Relaxed structures from a DFT study of the reaction O-Ta(NMe2)2(OH)2* + H2O → O-Ta(NMe2)(OH)3* + HNMe2 (co-reactant's ligand exchange; following O-H* + Ta(NMe2)5 → O-Ta(NMe2)4* + HNMe2 and then O-Ta(NMe2)4* + H2O → O-Ta(NMe2)3(OH)* + HNMe2 and then O-Ta(NMe2)3(OH)* + H2O → O-Ta(NMe2)2(OH)2* + HNMe2; the grafted Ta is bonded to one O and one OH of the surface) on α-cristobalite SiO2(101) with 4.9 single silanols per nm²

They can include metastable forms, forms that only their symmetry keeps from distorting, and reference structures, such as a clean host or a free molecule. Many lattices were held, and may come from another functional. Learned potentials proposed many of the starting structures, and made any amorphous part.

A slab (6 C, 34 H, 3 N, 65 O, 32 Si and 1 Ta atoms), relaxed in r2SCAN+rVV10 with the first 40 atoms held:
141
Lattice="12.8567 0 0 -2.0524 12.6918 0 0 0 27.5" pbc="T T F"
H 7.08 2.814 6
H 3.353 5.987 6
H -0.375 9.16 6
H 8.755 12.333 6
H 1.73 0.184 6.474
H 10.859 3.357 6.474
H 7.132 6.53 6.474
H 3.405 9.703 6.474
O 5.86 1.102 7.332
O 2.133 4.275 7.332
O 11.262 7.448 7.332
O 7.535 10.621 7.332
Si 6.589 2.542 7.355
Si 2.862 5.715 7.355
Si -0.866 8.888 7.355
Si 8.264 12.061 7.355
Si 2.254 0.294 7.843
O 9.266 0.518 7.774
Si 11.383 3.467 7.843
O 5.539 3.691 7.774
Si 7.656 6.64 7.843
O 1.812 6.864 7.774
Si 3.929 9.813 7.843
O 10.942 10.037 7.774
O 0 2.816 7.898
O 9.129 5.989 7.898
O 5.402 9.162 7.898
O 1.675 12.335 7.898
Si 5.232 0.017 8.345
O 2.383 1.84 8.29
Si 1.505 3.19 8.345
O 11.512 5.013 8.29
Si 10.634 6.363 8.345
O 7.785 8.186 8.29
Si 6.907 9.536 8.345
O 4.058 11.358 8.29
O 7.806 2.577 8.414
O 4.078 5.75 8.414
O 0.351 8.923 8.414
O 9.48 12.096 8.414
Si 9.111 1.722 8.849
Si 10.774 11.237 8.849
O 10.41 2.679 8.865
Si 5.378 4.891 8.855
O 6.68 5.848 8.866
Si 1.65 8.065 8.858
O 2.954 9.021 8.867
O -0.772 12.186 8.87
O 5.225 0.629 9.842
O 1.549 3.853 9.812
O 10.681 7.017 9.817
O 6.927 10.161 9.833
O 10.505 10.663 10.332
O 8.954 1.153 10.353
O 5.198 4.3 10.351
O 1.455 7.497 10.359
O 0.195 2.122 11.224
O 9.203 5.353 11.197
Si 4.635 0.411 11.326
Si 0.906 3.576 11.259
Si 10.004 6.759 11.251
O 5.476 8.546 11.313
Si 6.289 9.946 11.297
O 1.834 11.678 11.424
O -0.162 4.739 11.6
O 8.989 7.962 11.594
O 5.312 11.186 11.632
O 3.621 1.611 11.705
Si 11.078 10.823 11.837
Si 9.486 1.393 11.866
Si 5.694 4.527 11.879
Si 1.934 7.678 11.899
O -0.317 10.152 11.894
O 10.955 0.777 12.106
O 7.169 3.914 12.122
O 3.409 7.058 12.11
O 9.587 2.963 12.231
O 5.809 6.098 12.224
O -1.61 12.379 12.243
Si 8.712 4.314 12.345
O 2.035 9.227 12.338
O 5.866 0.496 12.389
Si 12.514 1.09 12.361
O 2.071 3.646 12.376
O 11.157 6.745 12.386
Si 4.946 7.454 12.393
O 7.468 9.953 12.408
Si 1.152 10.585 12.422
Si -0.384 5.872 12.74
O 8.458 0.628 12.844
Si 3.369 2.782 12.805
O 0.894 6.856 12.836
Si 8.78 9.074 12.754
O 10.062 10.058 12.843
Si 5.142 12.315 12.778
O 4.664 3.756 12.862
O -0.103 1.769 13.825
O 8.938 5.012 13.806
O 5.092 8.04 13.902
O 1.012 11.131 13.924
H 0.815 1.754 14.144
H 9.852 4.981 14.13
H 5.169 0.526 14.152
O 2.972 2.162 14.25
O -0.746 5.151 14.16
H 8.708 7.402 14.238
H 5.979 8.293 14.188
O 8.463 8.335 14.172
O 4.925 11.671 14.223
H -0.373 4.273 14.308
H 1.634 11.792 14.321
H 3.538 1.461 14.647
O 4.754 0.206 14.969
H 3.338 9.222 15.124
H 7.045 11.796 15.447
H 1.61 9.201 15.526
H 7.516 10.119 15.782
C 2.617 9.279 15.949
Ta 4.107 11.75 16.005
C 7.044 11.015 16.209
H 4.964 1.884 16.441
H 2.804 8.416 16.603
N 2.77 10.523 16.696
N 5.69 10.725 16.664
H 6.462 2.656 17.003
H 7.673 11.348 17.049
C 5.728 1.866 17.211
H 6.16 8.74 17.203
N 6.383 0.559 17.28
H 0.787 10.678 17.37
C 5.711 9.646 17.635
C 1.81 10.678 17.769
H 4.702 9.413 17.975
H 8.115 1.373 18.185
H 5.263 2.097 18.179
H 1.98 11.617 18.3
C 7.363 0.591 18.363
H 1.893 9.848 18.485
H 6.319 9.916 18.513
H 5.816 12.326 18.463
H 6.864 0.83 19.313

A slab (6 C, 34 H, 3 N, 65 O, 32 Si and 1 Ta atoms), relaxed in r2SCAN+rVV10 with the first 40 atoms held:
141
Lattice="12.8567 0 0 -2.0524 12.6918 0 0 0 25" pbc="T T F"
H 7.08 2.814 6
H 3.353 5.987 6
H -0.375 9.16 6
H 8.755 12.333 6
H 1.73 0.184 6.474
H 10.859 3.357 6.474
H 7.132 6.53 6.474
H 3.405 9.703 6.474
O 5.86 1.102 7.332
O 2.133 4.275 7.332
O 11.262 7.448 7.332
O 7.535 10.621 7.332
Si 6.589 2.542 7.355
Si 2.862 5.715 7.355
Si -0.866 8.888 7.355
Si 8.264 12.061 7.355
Si 2.254 0.294 7.843
O 9.266 0.518 7.774
Si 11.383 3.467 7.843
O 5.539 3.691 7.774
Si 7.656 6.64 7.843
O 1.812 6.864 7.774
Si 3.929 9.813 7.843
O 10.942 10.037 7.774
O 0 2.816 7.898
O 9.129 5.989 7.898
O 5.402 9.162 7.898
O 1.675 12.335 7.898
Si 5.232 0.017 8.345
O 2.383 1.84 8.29
Si 1.505 3.19 8.345
O 11.512 5.013 8.29
Si 10.634 6.363 8.345
O 7.785 8.186 8.29
Si 6.907 9.536 8.345
O 4.058 11.358 8.29
O 7.806 2.577 8.414
O 4.078 5.75 8.414
O 0.351 8.923 8.414
O 9.48 12.096 8.414
Si 9.111 1.722 8.849
Si 10.774 11.237 8.849
O 10.41 2.68 8.865
Si 5.378 4.891 8.855
O 6.68 5.848 8.865
Si 1.65 8.065 8.858
O 2.954 9.021 8.867
O -0.772 12.186 8.869
O 5.223 0.628 9.843
O 1.55 3.852 9.812
O 10.68 7.018 9.816
O 6.925 10.161 9.833
O 10.504 10.666 10.333
O 8.954 1.156 10.354
O 5.199 4.3 10.351
O 1.458 7.497 10.36
O 0.195 2.119 11.22
O 9.2 5.353 11.194
Si 10.002 6.759 11.249
Si 4.633 0.411 11.327
Si 0.904 3.574 11.257
O 5.472 8.549 11.314
Si 6.286 9.948 11.297
O 1.833 11.677 11.426
O -0.166 4.737 11.596
O 8.986 7.962 11.59
O 5.311 11.189 11.631
O 3.618 1.61 11.708
Si 11.076 10.824 11.839
Si 9.484 1.396 11.866
Si 5.692 4.529 11.879
Si 1.932 7.678 11.901
O -0.319 10.154 11.896
O 10.952 0.781 12.109
O 7.167 3.915 12.125
O 3.408 7.06 12.118
O 9.586 2.966 12.233
O 5.808 6.1 12.222
O -1.614 12.379 12.249
Si 8.711 4.317 12.345
O 2.031 9.226 12.342
O 5.863 0.497 12.39
Si 12.512 1.093 12.361
O 2.067 3.645 12.376
O 11.155 6.744 12.384
Si 4.945 7.457 12.396
O 7.466 9.953 12.406
Si 1.149 10.586 12.425
Si -0.387 5.868 12.736
O 8.455 0.632 12.844
Si 3.367 2.783 12.806
O 0.89 6.853 12.834
Si 8.778 9.073 12.751
O 10.059 10.056 12.842
Si 5.14 12.318 12.778
O 4.661 3.758 12.86
O -0.103 1.779 13.822
O 8.937 5.02 13.804
O 5.099 8.042 13.904
O 1.009 11.132 13.927
H 5.164 0.523 14.146
H 0.814 1.764 14.142
H 9.851 4.989 14.127
O -0.748 5.142 14.154
H 8.698 7.395 14.227
H 5.989 8.29 14.186
O 8.458 8.329 14.166
O 4.924 11.673 14.223
O 2.971 2.164 14.252
H -0.387 4.257 14.291
H 1.632 11.794 14.323
H 3.535 1.461 14.647
O 4.749 0.204 14.964
H 3.343 9.222 15.139
H 1.611 9.204 15.521
H 7.039 11.802 15.459
H 7.501 10.118 15.772
C 2.613 9.284 15.956
Ta 4.103 11.752 16.003
C 7.035 11.011 16.211
H 4.988 1.902 16.409
H 2.792 8.424 16.616
N 2.76 10.533 16.696
N 5.681 10.722 16.665
H 6.488 2.662 16.982
H 7.665 11.33 17.054
C 5.744 1.88 17.187
H 6.148 8.736 17.201
N 6.386 0.567 17.269
H 0.765 10.707 17.328
C 5.699 9.642 17.635
C 1.78 10.701 17.748
H 4.689 9.409 17.974
H 5.272 2.121 18.149
H 8.125 1.367 18.173
H 1.946 11.64 18.277
C 7.361 0.597 18.356
H 1.841 9.873 18.47
H 6.306 9.91 18.513
H 5.8 12.326 18.469
H 6.86 0.853 19.3

A slab (4 C, 29 H, 2 N, 66 O, 32 Si and 1 Ta atoms), relaxed in r2SCAN+rVV10 with the first 40 atoms held:
134
Lattice="12.8567 0 0 -2.0524 12.6918 0 0 0 25" pbc="T T F"
H 7.08 2.814 6
H 3.353 5.987 6
H -0.375 9.16 6
H 8.755 12.333 6
H 1.73 0.184 6.474
H 10.859 3.357 6.474
H 7.132 6.53 6.474
H 3.405 9.703 6.474
O 5.86 1.102 7.332
O 2.133 4.275 7.332
O 11.262 7.448 7.332
O 7.535 10.621 7.332
Si 6.589 2.542 7.355
Si 2.862 5.715 7.355
Si -0.866 8.888 7.355
Si 8.264 12.061 7.355
Si 2.254 0.294 7.843
O 9.266 0.518 7.774
Si 11.383 3.467 7.843
O 5.539 3.691 7.774
Si 7.656 6.64 7.843
O 1.812 6.864 7.774
Si 3.929 9.813 7.843
O 10.942 10.037 7.774
O 0 2.816 7.898
O 9.129 5.989 7.898
O 5.402 9.162 7.898
O 1.675 12.335 7.898
Si 5.232 0.017 8.345
O 2.383 1.84 8.29
Si 1.505 3.19 8.345
O 11.512 5.013 8.29
Si 10.634 6.363 8.345
O 7.785 8.186 8.29
Si 6.907 9.536 8.345
O 4.058 11.358 8.29
O 7.806 2.577 8.414
O 4.078 5.75 8.414
O 0.351 8.923 8.414
O 9.48 12.096 8.414
Si 9.107 1.718 8.857
O 10.408 2.676 8.865
Si 5.378 4.889 8.855
O 6.679 5.849 8.866
Si 1.65 8.066 8.853
O 2.954 9.02 8.868
Si 10.78 11.24 8.851
O -0.772 12.192 8.868
O 5.235 0.682 9.81
O 1.535 3.842 9.817
O 10.661 7.007 9.823
O 6.907 10.169 9.83
O 5.191 4.299 10.35
O 8.938 1.142 10.357
O 1.445 7.503 10.354
O 10.576 10.673 10.351
O 0.118 2.143 11.226
O 9.197 5.339 11.223
Si 4.619 0.445 11.275
Si 0.87 3.579 11.257
Si 9.986 6.754 11.261
O 5.49 8.525 11.307
Si 6.267 9.951 11.294
O 1.809 11.696 11.276
O 3.564 1.612 11.643
O -0.169 4.771 11.589
O 8.975 7.963 11.603
O 5.256 11.156 11.641
Si 9.425 1.355 11.891
Si 5.673 4.504 11.884
Si 1.93 7.678 11.889
Si 11.083 10.86 11.877
O 10.905 0.754 12.135
O 7.148 3.901 12.131
O 3.401 7.053 12.097
O -0.289 10.248 12.061
O 5.789 6.075 12.242
O 5.825 0.516 12.342
O 9.541 2.927 12.256
O 2.069 9.24 12.301
O -1.635 12.42 12.288
Si 12.452 1.12 12.379
O 2.026 3.62 12.383
Si 8.693 4.295 12.366
O 11.147 6.763 12.391
Si 4.94 7.438 12.377
O 7.461 9.976 12.386
Si 1.252 10.621 12.351
Si -0.393 5.891 12.742
Si 3.332 2.751 12.786
O 4.632 3.721 12.847
O 0.88 6.888 12.832
Si 8.761 9.089 12.751
O 10.055 10.063 12.839
Si 5.046 12.285 12.796
O 8.393 0.575 12.853
O -0.162 1.82 13.832
O 8.913 4.99 13.826
O 5.067 8.039 13.888
O 1.501 11.257 13.851
H 1.099 12.122 14.02
H 0.755 1.817 14.152
O 2.948 2.069 14.202
H 9.819 4.95 14.167
O -0.743 5.163 14.156
H 5.955 8.25 14.211
O 8.41 8.377 14.172
O 4.704 11.658 14.215
H -0.372 4.285 14.306
H 8.728 7.476 14.307
H 5.511 1.036 14.511
H 3.66 1.574 14.71
H 3.816 9.007 14.813
O 4.916 0.677 15.18
O 3.337 9.578 15.438
Ta 3.324 11.454 15.677
H 0.899 9.566 16.036
H 7.638 0.632 16.198
H -0.316 10.857 16.197
C 0.583 10.409 16.65
N 1.657 11.376 16.776
H 6.634 12.148 17.007
C 5.676 12.684 17.077
H 2.484 0.351 17.242
N 4.564 11.752 17.156
H 0.292 10.032 17.642
C 1.286 12.479 17.646
H 4.171 0.482 17.769
H 7.757 0.632 17.969
C 4.613 10.913 18.338
H 3.752 10.244 18.364
H 5.526 10.301 18.35
H 0.994 12.104 18.638
H 4.606 11.529 19.249

A slab (4 C, 29 H, 2 N, 66 O, 32 Si and 1 Ta atoms), relaxed in r2SCAN+rVV10 with the first 40 atoms held:
134
Lattice="12.8567 0 0 -2.0524 12.6918 0 0 0 25" pbc="T T F"
H 7.08 2.814 6
H 3.353 5.987 6
H -0.375 9.16 6
H 8.755 12.333 6
H 1.73 0.184 6.474
H 10.859 3.357 6.474
H 7.132 6.53 6.474
H 3.405 9.703 6.474
O 5.86 1.102 7.332
O 2.133 4.275 7.332
O 11.262 7.448 7.332
O 7.535 10.621 7.332
Si 6.589 2.542 7.355
Si 2.862 5.715 7.355
Si -0.866 8.888 7.355
Si 8.264 12.061 7.355
Si 2.254 0.294 7.843
O 9.266 0.518 7.774
Si 11.383 3.467 7.843
O 5.539 3.691 7.774
Si 7.656 6.64 7.843
O 1.812 6.864 7.774
Si 3.929 9.813 7.843
O 10.942 10.037 7.774
O 0 2.816 7.898
O 9.129 5.989 7.898
O 5.402 9.162 7.898
O 1.675 12.335 7.898
Si 5.232 0.017 8.345
O 2.383 1.84 8.29
Si 1.505 3.19 8.345
O 11.512 5.013 8.29
Si 10.634 6.363 8.345
O 7.785 8.186 8.29
Si 6.907 9.536 8.345
O 4.058 11.358 8.29
O 7.806 2.577 8.414
O 4.078 5.75 8.414
O 0.351 8.923 8.414
O 9.48 12.096 8.414
Si 10.778 11.241 8.848
Si 9.106 1.718 8.855
O 10.408 2.675 8.864
Si 5.376 4.889 8.854
O 6.679 5.845 8.866
Si 1.653 8.068 8.851
O 2.954 9.023 8.869
O -0.77 12.19 8.868
O 5.266 0.689 9.803
O 1.556 3.827 9.826
O 10.641 6.997 9.831
O 6.904 10.158 9.833
O 8.937 1.128 10.349
O 5.164 4.294 10.341
O 10.567 10.68 10.348
O 1.459 7.521 10.363
O 0.116 2.131 11.212
O 1.863 11.648 11.215
Si 4.645 0.415 11.255
Si 0.898 3.55 11.268
O 9.223 5.344 11.295
Si 10.008 6.76 11.298
O 5.528 8.497 11.343
Si 6.297 9.924 11.311
O 3.563 1.554 11.618
O -0.121 4.752 11.612
O 9.011 7.973 11.667
O 5.269 11.123 11.661
Si 9.437 1.343 11.877
Si 5.682 4.469 11.866
Si 1.962 7.657 11.892
Si -1.757 10.869 11.862
O 7.155 3.837 12.042
O -0.267 10.251 12.001
O 10.912 0.722 12.111
O 3.439 7.065 12.106
O 9.562 2.911 12.237
O 5.826 0.483 12.342
O 5.805 6.029 12.255
Si 1.263 10.62 12.303
O -1.602 12.426 12.28
Si 12.453 1.108 12.362
O 2.044 3.535 12.411
Si 8.677 4.259 12.376
O 11.206 6.759 12.387
Si 4.993 7.411 12.43
O 2.066 9.221 12.366
O 7.504 9.983 12.382
O 8.404 0.567 12.846
Si 3.371 2.681 12.779
O 4.655 3.665 12.831
Si -0.354 5.873 12.76
O 0.926 6.868 12.846
Si 8.806 9.119 12.804
Si 5.061 12.279 12.783
O 10.108 10.083 12.856
O -0.188 1.811 13.821
O 1.507 11.288 13.797
O 8.749 4.859 13.878
O 5.271 7.935 13.932
H 1.096 12.151 13.958
H 0.72 1.799 14.159
O 3.045 1.954 14.191
H 9.61 5.119 14.224
O -0.669 5.156 14.182
O 4.727 11.654 14.214
H -0.437 4.223 14.265
O 8.611 8.499 14.284
H 2.647 9.188 14.307
H 4.613 8.496 14.396
H 7.746 8.111 14.464
H 3.766 1.491 14.701
O 3.237 9.42 15.038
H 5.73 1.05 15.084
O 4.964 0.553 15.395
Ta 3.357 11.284 15.605
H 6.276 10.69 15.716
H -0.024 10.079 16.416
H 1.483 9.153 16.605
N 1.707 11.255 16.735
H -0.002 12.501 16.744
C 6.092 10.847 16.777
C 0.937 10.03 16.948
N 4.682 11.147 17.032
H 6.728 11.673 17.122
H 3.577 0.617 17.177
H 6.385 9.943 17.325
C 0.96 12.384 17.269
H 0.712 9.906 18.017
H 0.724 12.213 18.328
C 4.443 11.317 18.458
H 3.394 11.542 18.646
H 5.058 12.137 18.853
H 4.712 10.404 19.005

A slab (4 C, 29 H, 2 N, 66 O, 32 Si and 1 Ta atoms), relaxed in r2SCAN+rVV10 with the first 40 atoms held:
134
Lattice="12.8567 0 0 -2.0524 12.6918 0 0 0 25" pbc="T T F"
H 7.08 2.814 6
H 3.353 5.987 6
H -0.375 9.16 6
H 8.755 12.333 6
H 1.73 0.184 6.474
H 10.859 3.357 6.474
H 7.132 6.53 6.474
H 3.405 9.703 6.474
O 5.86 1.102 7.332
O 2.133 4.275 7.332
O 11.262 7.448 7.332
O 7.535 10.621 7.332
Si 6.589 2.542 7.355
Si 2.862 5.715 7.355
Si -0.866 8.888 7.355
Si 8.264 12.061 7.355
Si 2.254 0.294 7.843
O 9.266 0.518 7.774
Si 11.383 3.467 7.843
O 5.539 3.691 7.774
Si 7.656 6.64 7.843
O 1.812 6.864 7.774
Si 3.929 9.813 7.843
O 10.942 10.037 7.774
O 0 2.816 7.898
O 9.129 5.989 7.898
O 5.402 9.162 7.898
O 1.675 12.335 7.898
Si 5.232 0.017 8.345
O 2.383 1.84 8.29
Si 1.505 3.19 8.345
O 11.512 5.013 8.29
Si 10.634 6.363 8.345
O 7.785 8.186 8.29
Si 6.907 9.536 8.345
O 4.058 11.358 8.29
O 7.806 2.577 8.414
O 4.078 5.75 8.414
O 0.351 8.923 8.414
O 9.48 12.096 8.414
Si 10.779 11.241 8.848
Si 9.107 1.718 8.854
O 10.408 2.676 8.864
Si 5.377 4.889 8.854
O 6.679 5.846 8.866
Si 1.653 8.068 8.851
O 2.954 9.024 8.869
O -0.77 12.19 8.868
O 5.263 0.685 9.806
O 1.555 3.83 9.824
O 10.641 6.998 9.831
O 6.902 10.161 9.833
O 8.938 1.127 10.348
O 5.167 4.292 10.34
O 10.568 10.681 10.349
O 1.46 7.517 10.361
O 0.121 2.132 11.212
O 1.862 11.653 11.235
Si 4.644 0.42 11.26
Si 0.897 3.554 11.266
O 9.222 5.347 11.296
Si 10.008 6.762 11.298
O 5.525 8.501 11.34
Si 6.296 9.927 11.311
O 3.565 1.563 11.621
O -0.127 4.752 11.608
O 9.013 7.976 11.667
O 5.269 11.126 11.666
Si 9.442 1.345 11.875
Si 5.687 4.472 11.865
Si 1.965 7.653 11.89
Si -1.755 10.869 11.863
O 7.158 3.837 12.046
O -0.267 10.247 12.002
O 10.917 0.724 12.109
O 3.442 7.059 12.102
O 9.567 2.913 12.232
O 5.813 6.033 12.246
O 5.829 0.494 12.344
Si 1.263 10.614 12.314
O -1.598 12.426 12.28
Si 12.457 1.109 12.362
O 2.044 3.547 12.406
Si 8.681 4.26 12.376
O 11.206 6.762 12.387
Si 4.995 7.411 12.425
O 2.068 9.216 12.362
O 7.503 9.984 12.381
O 8.408 0.571 12.845
Si 3.37 2.694 12.777
O 4.657 3.674 12.831
Si -0.355 5.873 12.758
O 0.929 6.863 12.844
Si 8.807 9.122 12.804
Si 5.063 12.288 12.782
O 10.107 10.088 12.859
O -0.184 1.813 13.82
O 1.502 11.263 13.816
O 8.758 4.857 13.879
O 5.274 7.934 13.927
H 1.102 12.129 13.98
H 0.723 1.796 14.161
O 3.038 1.974 14.192
H 9.623 5.112 14.222
O -0.672 5.155 14.18
O 4.723 11.673 14.218
H -0.435 4.223 14.264
O 8.611 8.502 14.284
H 2.643 9.162 14.346
H 4.61 8.491 14.392
H 7.751 8.099 14.457
H 3.751 1.493 14.693
H 5.679 0.999 14.989
O 3.266 9.4 15.046
O 4.937 0.524 15.383
Ta 3.379 11.268 15.617
H 6.184 10.408 15.691
H -0.222 11.923 16.512
H 3.052 0.529 16.626
C 6.061 10.639 16.749
N 1.765 11.275 16.786
H 0.511 9.574 16.974
N 4.701 11.092 17.04
H 6.791 11.413 17.018
C 0.71 12.242 17.003
H 2.225 9.272 17.309
H 6.288 9.737 17.333
C 1.422 10.001 17.417
H 0.489 12.338 18.075
H 1.236 10.153 18.489
C 4.524 11.366 18.456
H 3.507 11.702 18.653
H 5.222 12.149 18.784
H 4.728 10.466 19.053

A slab (4 C, 29 H, 2 N, 66 O, 32 Si and 1 Ta atoms), relaxed in r2SCAN+rVV10 with the first 40 atoms held:
134
Lattice="12.8567 0 0 -2.0524 12.6918 0 0 0 25" pbc="T T F"
H 7.08 2.814 6
H 3.353 5.987 6
H -0.375 9.16 6
H 8.755 12.333 6
H 1.73 0.184 6.474
H 10.859 3.357 6.474
H 7.132 6.53 6.474
H 3.405 9.703 6.474
O 5.86 1.102 7.332
O 2.133 4.275 7.332
O 11.262 7.448 7.332
O 7.535 10.621 7.332
Si 6.589 2.542 7.355
Si 2.862 5.715 7.355
Si -0.866 8.888 7.355
Si 8.264 12.061 7.355
Si 2.254 0.294 7.843
O 9.266 0.518 7.774
Si 11.383 3.467 7.843
O 5.539 3.691 7.774
Si 7.656 6.64 7.843
O 1.812 6.864 7.774
Si 3.929 9.813 7.843
O 10.942 10.037 7.774
O 0 2.816 7.898
O 9.129 5.989 7.898
O 5.402 9.162 7.898
O 1.675 12.335 7.898
Si 5.232 0.017 8.345
O 2.383 1.84 8.29
Si 1.505 3.19 8.345
O 11.512 5.013 8.29
Si 10.634 6.363 8.345
O 7.785 8.186 8.29
Si 6.907 9.536 8.345
O 4.058 11.358 8.29
O 7.806 2.577 8.414
O 4.078 5.75 8.414
O 0.351 8.923 8.414
O 9.48 12.096 8.414
Si 10.779 11.241 8.848
Si 9.107 1.718 8.854
O 10.408 2.676 8.865
Si 5.377 4.889 8.854
O 6.679 5.846 8.867
Si 1.652 8.068 8.85
O 2.954 9.024 8.869
O -0.77 12.19 8.868
O 5.26 0.681 9.807
O 1.554 3.829 9.825
O 10.64 6.998 9.831
O 6.903 10.159 9.833
O 8.938 1.126 10.348
O 5.17 4.296 10.342
O 10.569 10.679 10.348
O 1.457 7.519 10.361
O 0.121 2.129 11.212
O 1.861 11.652 11.247
Si 4.642 0.418 11.263
Si 0.895 3.552 11.266
O 9.22 5.346 11.293
Si 10.005 6.761 11.297
O 5.521 8.501 11.341
Si 6.293 9.925 11.31
O 3.565 1.564 11.622
O -0.131 4.748 11.609
O 9.007 7.974 11.665
O 5.268 11.127 11.66
Si 9.441 1.343 11.875
Si 5.686 4.476 11.869
Si 1.961 7.653 11.89
Si -1.756 10.867 11.862
O -0.269 10.245 12.006
O 10.916 0.722 12.11
O 7.156 3.841 12.055
O 3.438 7.056 12.099
O 9.565 2.912 12.23
O 5.83 0.495 12.344
O 5.81 6.036 12.253
Si 1.26 10.611 12.323
O -1.598 12.424 12.28
Si 12.457 1.106 12.362
O 2.041 3.545 12.409
Si 8.682 4.26 12.377
O 11.203 6.761 12.386
Si 4.988 7.413 12.427
O 2.065 9.213 12.369
O 7.497 9.981 12.384
O 8.409 0.568 12.844
Si 3.369 2.694 12.778
O 4.654 3.676 12.832
Si -0.359 5.871 12.757
O 0.926 6.859 12.842
Si 8.803 9.12 12.802
Si 5.063 12.286 12.779
O 10.101 10.088 12.853
O -0.184 1.808 13.821
O 1.495 11.256 13.828
O 8.771 4.857 13.879
O 5.257 7.941 13.929
H 1.09 12.12 13.994
H 0.724 1.796 14.158
O 3.041 1.975 14.194
H 9.639 5.107 14.217
O -0.68 5.156 14.18
O 4.725 11.663 14.212
H -0.435 4.227 14.268
O 8.613 8.499 14.282
H 4.589 8.494 14.393
H 2.611 9.159 14.387
H 7.755 8.091 14.457
H 3.758 1.494 14.69
H 5.694 1.008 14.989
O 3.251 9.401 15.07
O 4.951 0.529 15.374
Ta 3.39 11.274 15.621
H 6.212 10.435 15.659
H -0.19 11.981 16.65
H 3.108 0.569 16.66
C 6.092 10.645 16.721
N 1.799 11.306 16.823
N 4.733 11.094 17.024
H 6.822 11.414 17.005
H 0.514 9.644 17.111
C 0.774 12.297 17.078
H 2.239 9.297 17.344
H 6.32 9.733 17.288
C 1.463 10.049 17.491
H 0.617 12.421 18.158
C 4.568 11.343 18.447
H 1.348 10.218 18.571
H 3.556 11.686 18.658
H 5.277 12.111 18.784
H 4.767 10.43 19.025

A slab (4 C, 29 H, 2 N, 66 O, 32 Si and 1 Ta atoms), relaxed in r2SCAN+rVV10 with the first 40 atoms held:
134
Lattice="12.8567 0 0 -2.0524 12.6918 0 0 0 27.5" pbc="T T F"
H 7.08 2.814 6
H 3.353 5.987 6
H -0.375 9.16 6
H 8.755 12.333 6
H 1.73 0.184 6.474
H 10.859 3.357 6.474
H 7.132 6.53 6.474
H 3.405 9.703 6.474
O 5.86 1.102 7.332
O 2.133 4.275 7.332
O 11.262 7.448 7.332
O 7.535 10.621 7.332
Si 6.589 2.542 7.355
Si 2.862 5.715 7.355
Si -0.866 8.888 7.355
Si 8.264 12.061 7.355
Si 2.254 0.294 7.843
O 9.266 0.518 7.774
Si 11.383 3.467 7.843
O 5.539 3.691 7.774
Si 7.656 6.64 7.843
O 1.812 6.864 7.774
Si 3.929 9.813 7.843
O 10.942 10.037 7.774
O 0 2.816 7.898
O 9.129 5.989 7.898
O 5.402 9.162 7.898
O 1.675 12.335 7.898
Si 5.232 0.017 8.345
O 2.383 1.84 8.29
Si 1.505 3.19 8.345
O 11.512 5.013 8.29
Si 10.634 6.363 8.345
O 7.785 8.186 8.29
Si 6.907 9.536 8.345
O 4.058 11.358 8.29
O 7.806 2.577 8.414
O 4.078 5.75 8.414
O 0.351 8.923 8.414
O 9.48 12.096 8.414
Si 10.779 11.241 8.848
Si 9.106 1.718 8.855
O 10.408 2.675 8.864
Si 5.377 4.889 8.854
O 6.679 5.846 8.867
Si 1.653 8.068 8.85
O 2.954 9.024 8.87
O -0.77 12.19 8.868
O 5.261 0.684 9.807
O 1.554 3.83 9.825
O 10.643 6.997 9.831
O 6.901 10.161 9.833
O 8.936 1.127 10.349
O 5.168 4.29 10.339
O 10.568 10.679 10.349
O 1.458 7.517 10.36
O 0.124 2.13 11.216
O 1.861 11.652 11.237
Si 4.644 0.418 11.262
Si 0.898 3.553 11.267
O 9.224 5.344 11.294
Si 10.009 6.76 11.298
O 5.522 8.5 11.338
Si 6.294 9.925 11.311
O 3.566 1.561 11.625
O -0.127 4.75 11.612
O 9.011 7.973 11.665
O 5.269 11.124 11.668
Si 9.442 1.342 11.875
Si 5.688 4.471 11.864
Si 1.963 7.653 11.889
Si -1.756 10.866 11.863
O 7.159 3.836 12.048
O -0.268 10.245 12.004
O 10.917 0.721 12.106
O 3.44 7.056 12.098
O 9.568 2.91 12.234
O 5.813 6.032 12.244
O 5.831 0.492 12.345
Si 1.262 10.612 12.315
O -1.598 12.423 12.28
Si 12.457 1.105 12.363
O 2.047 3.548 12.407
Si 8.683 4.258 12.376
O 11.205 6.76 12.388
Si 4.992 7.409 12.422
O 2.069 9.215 12.362
O 7.501 9.98 12.381
O 8.41 0.568 12.847
Si 3.371 2.694 12.779
O 4.658 3.674 12.832
Si -0.355 5.872 12.76
O 0.928 6.863 12.845
Si 8.806 9.118 12.802
Si 5.065 12.285 12.785
O 10.105 10.085 12.857
O -0.187 1.806 13.823
O 1.503 11.26 13.818
O 8.762 4.858 13.878
O 5.269 7.932 13.924
H 1.106 12.128 13.983
H 0.72 1.788 14.165
O 3.039 1.978 14.197
H 9.627 5.114 14.22
O -0.673 5.158 14.184
O 4.724 11.67 14.221
H -0.437 4.225 14.268
O 8.61 8.496 14.281
H 4.605 8.489 14.389
H 2.637 9.158 14.354
H 7.753 8.087 14.452
H 3.752 1.496 14.696
H 5.68 0.992 14.981
O 3.261 9.398 15.052
O 4.94 0.522 15.383
Ta 3.38 11.266 15.621
H 6.179 10.386 15.705
H -0.222 11.932 16.508
H 3.056 0.535 16.62
C 6.054 10.621 16.762
N 1.765 11.28 16.787
H 0.507 9.584 16.992
N 4.698 11.086 17.047
H 6.791 11.39 17.03
C 0.711 12.25 17
H 2.222 9.279 17.319
H 6.271 9.719 17.349
C 1.422 10.011 17.428
H 0.488 12.349 18.071
H 1.241 10.169 18.5
C 4.519 11.37 18.461
H 3.502 11.708 18.657
H 5.218 12.151 18.787
H 4.72 10.472 19.062
